Calculated properties

r2SCAN-D4//ωB97X-D3(BJ) run on the gas-phase oxidative addition RhCp + H2S → RhHCp(SH) (remark: the same calculation in ωB97M-V missed its lab check on transition metals' reaction enthalpies) finished: H(products) − H(reactants) at 298 K = -246.1 kJ/mol
ωB97X-D3(BJ) run on vapor-phase conversion of Si(OCH3)4 and CH3 into Si(OCH2)(OCH3)3 and CH4 by an abstraction mechanism finished: reaction entropy ΔSr (298 K, 1 bar) = 6.6 J/(mol K), zero-point energy correction to the reaction enthalpy = 2.1 kJ/mol
HISS run on near-interfacial oxygen vacancy in the HfO2/Ge(001) system, 1.1 Å into the amorphous HfO2 from interface 2, the lower (001) face of Ge against HfO2, at a site bonded to 1 Ge + 1 Hf, Fermi level at the VBM of Ge, against O2 molecules (remark: one site in one model; includes a wider rearrangement of the stack; a nearby site is lower; a lower state of another sort isn't counted; not converged with the cell's size; not checked against measurements) finished: defect formation energy in charge state 0 = 3.27 eV
HISS run on IGZO (InGaZnO4) (space group No. 10), Li_Zn-F_i, no cation disorder, net spin moment 3 μB in charge state +1 and 2 μB in charge state 0, charge state 0 being a metastable configuration (remark: the same atoms are lower as another defect) finished: ΔQ (+1/0) = 4.27 amu^½ Å, largest atom displacement on changing charge state, +1/0 = 0.32 angstrom
PBEsol (partly with r2SCAN force constants) + T-matrix and Boltzmann transport run on 3C-silicon carbide (space group No. 216), Ca_C center, Ca relaxes away from the ideal site, net defect charge +2, phonon scattering by carriers not included (remark: the same calculation in r2SCAN missed its lab check on dopants that give free carriers; the defect's scattering is probably a little low; may not be converged in the phonon mesh; from a small supercell, whose images affect the defect strongly) finished: phonon thermal conductivity at 300 K and a defect density of 1 × 10¹⁷ cm⁻³ = 479 W/(m K), 300 K lattice thermal conductivity at a defect density of 1E18 cm-3 = 454 W/(m K), lattice heat conductivity for 1 × 10¹⁹ defects per cubic centimeter at 300 K = 342 W/(m K), phonon thermal conductivity at 300 K and a defect density of 1 × 10²⁰ cm⁻³ = 168 W/(m K)
ωB97X-D3(BJ) run on Pt(CH3)F5 + Al(CH3)3 → Pt(CH3)2F4 + Al(CH3)2F TS (ligand exchange, gas phase), S = 1 pathway finished: length of the developing aluminum–fluorine bond = 1.68 angstrom, Mayer bond order of the developing aluminum–fluorine bond = 1.02
r2SCAN meta-GGA run on amorphous phase of In-Ga-Zn-O with 3:2:1 cation stoichiometry, O atom (bonded to 2 In and 1 Ga; 2.99 Å from the defect) at interstitial H (charge -1; as a hydroxyl; nearest metals Ga at 2.3 Å, In at 2.5 Å, Ga at 2.5 Å, In at 2.6 Å and In at 2.9 Å) (remark: not checked against measurements; a learned potential made the glass; metals trap two of the electrons, and in HSE06 such forms are almost never as stable as charge +1; includes a lasting rearrangement of the glass; without the cell's charged background, about 0.2 eV higher per unit of positive charge; with the core hole its sign may differ) finished: initial-state contribution to the O 1s binding energy shift from the average over O atoms in the defect-free film = -0.31 eV, O 1s BE shift (initial state only, same atom, defective minus pristine) = -0.70 eV
r2SCAN meta-GGA run on a-InGaO (In:Ga = 1:2), O atom (bonded to 1 In and 3 Ga; 3.88 Å from the defect) at interstitial H (charge -1; as H on metal; nearest metals In at 1.8 Å, Ga at 1.9 Å, Ga at 2.6 Å, In at 2.7 Å and Ga at 3.2 Å) (remark: not checked against measurements; a learned potential made the glass; usually not the lowest form at this charge; without the cell's charged background, about 0.2 eV higher per unit of positive charge; with the core hole its sign may differ) finished: initial-state contribution to the O 1s binding energy shift from the average over O atoms in the defect-free film = 0.85 eV, O 1s BE shift (initial state only, same atom, defective minus pristine) = -0.21 eV
r2SCAN meta-GGA run on the L10 TiAl(101) / 7.2 Cl atoms per nm² / L10 TiAl(101) junction, listed from the bottom up, close-packed rows parallel, the two leads aligned (remark: this method missed its lab check; an idealized interface; the parted faces rebuild; a lower structure may exist) finished: W_sep at the weakest cut = 0.76 J/m2
r2SCAN meta-GGA run on alpha-quartz silica, Al_Si-Ga_Si, energetically preferred configuration in each charge state (remark: the pair may not be bound; not checked against measurements) finished: (-/2-) defect level above the top of the valence band = 2.52 eV, d(ET − EV)/dp, -1/-2 level = -9 meV/GPa, pressure dependence of the (-1/-2) level depth below EC, d(EC − ET)/dP = 102 meV/GPa
r2SCAN meta-GGA run on Ti-doped t-Hf0.5Zr0.5O2 (P42/nmc, 12.5% Ti on cation sites), epitaxial constraint: polar phase (001), biaxial strain -2%, orientation of lowest energy for this phase, 1 SQS, Hf14Zr14Ti4O64 (remark: not checked against measurements; the tetragonal cell is distorted, and is tetragonal only on average) finished: average ion-clamped dielectric constant ε∞ = 4.99
HSE06 hybrid DFT run on hafnium silicate (HfSiO4) (space group No. 141), Fe_Hf center, M_tot = 7 μ_B at q = +1, M_tot = 6 μ_B at q = 0, metastable state at q = 0 (remark: such values missed their lab check) finished: effective phonon energy ħΩ in charge state +1, along the +1/0 configuration coordinate = 26 meV, E(q = 0, Req of q = +1) − E(q = 0, Req of q = 0) = 1.37 eV, Huang–Rhys factor in charge state 0, starting from the geometry of charge state +1 = 43, effective phonon energy ħΩ in charge state 0, along the +1/0 configuration coordinate = 27 meV, emission linewidth at 0 K for electron capture by the +1 charge state = 0.54 eV